{"formula": "beta-cristobalite silicon dioxide", "sg": "Fd-3m", "case": "+2.4% uniaxial strain along [001], other dimensions held", "xc": "PBE+D3(BJ)", "remark": "doubtful", "hole conductivity effective mass (directional harmonic mean) [m0]": 1.332}
{"formula": "monoclinic N2NbTa", "sg": "C2", "case": "-2.4% uniaxial strain along [100]", "xc": "revTPSS", "hole conductivity effective mass (directional harmonic mean) [m0]": 0.789, "elastic strain energy [meV per atom]": 13.15, "axial stress under uniaxial loading (tensile positive) [GPa]": -16.16}
{"formula": "indium(II) sulfide", "case": "freestanding sheet, -0.5% biaxial strain in its plane", "xc": "LDA", "hole conductivity effective mass (directional harmonic mean) [m0]": 0.555, "elastic strain energy [meV per atom]": 0.392, "mean normal membrane stress (tension positive) [N/m]": -0.203}
{"formula": "ferroelectric lithium metatantalate", "sg": "R3c", "xc": "PBE", "remark": "doubtful", "hole conductivity effective mass (directional harmonic mean) [m0]": 1.949}
{"formula": "rhombohedral InSbSe3", "sg": "R3m", "case": "+1.5% biaxial strain in the (0001) plane, other dimensions held", "xc": "rVV10", "hole conductivity effective mass (directional harmonic mean) [m0]": 0.407, "elastic strain energy [meV per atom]": 4.157, "average of the two in-plane principal stresses (tension taken as positive) [GPa]": 1.572}
{"formula": "anti-bixbyite trimagnesium diphosphide", "xc": "r2SCAN", "hole conductivity effective mass (directional harmonic mean) [m0]": 0.520}
{"formula": "α-trisilicon tetranitride", "case": "+0.5% biaxial strain in the (0001) plane", "xc": "GFN1-xTB (tight binding)", "hole conductivity effective mass (directional harmonic mean) [m0]": 2.394}
{"formula": "chalcopyrite lithium gallium ditelluride", "sg": "I-42d", "xc": "r2SCAN", "hole conductivity effective mass (directional harmonic mean) [m0]": 0.363, "Hill-averaged shear modulus G_H [GPa]": 14.54, "Hill-averaged Young's modulus [GPa]": 37.52, "elastic modulus C11 [GPa]": 42.88, "elastic modulus C12 [GPa]": 18.67}
{"formula": "monoclinic Cd3Ga2O8Si", "sg": "Cm", "xc": "LDA", "remark": "doubtful", "hole conductivity effective mass (directional harmonic mean) [m0]": 2.006}
{"formula": "rock-salt potassium bromide", "sg": "Fm-3m", "xc": "PBE+D3(BJ)", "hole conductivity effective mass (directional harmonic mean) [m0]": 1.319}
{"formula": "rhombohedral AgCl5Li4", "sg": "R-3m", "case": "+2% uniaxial strain along [11-20], other dimensions held", "xc": "LDA", "remark": "doubtful", "hole conductivity effective mass (directional harmonic mean) [m0]": 2.323}
{"formula": "trigonal B2GaN2P", "sg": "P3m1", "case": "at 10 GPa", "xc": "PBEsol", "hole conductivity effective mass (directional harmonic mean) [m0]": 0.370}
{"formula": "rhombohedral CsH6KO6Sn", "sg": "R3", "xc": "r2SCAN", "remark": "doubtful", "hole conductivity effective mass (directional harmonic mean) [m0]": 4.434}
{"formula": "rhombohedral MoNa2O6Ti", "sg": "R3", "xc": "rev-vdW-DF2", "remark": "doubtful", "hole conductivity effective mass (directional harmonic mean) [m0]": 2.896}
{"formula": "olivine-type beryllium aluminum oxide", "xc": "MS2", "hole conductivity effective mass (directional harmonic mean) [m0]": 1.111}
{"formula": "MoSe4W", "case": "freestanding sheet, +0.5% biaxial strain in its plane", "xc": "PBEsol", "hole conductivity effective mass (directional harmonic mean) [m0]": 0.523, "elastic strain energy [meV per atom]": 0.546, "mean normal membrane stress (tension positive) [N/m]": 0.731}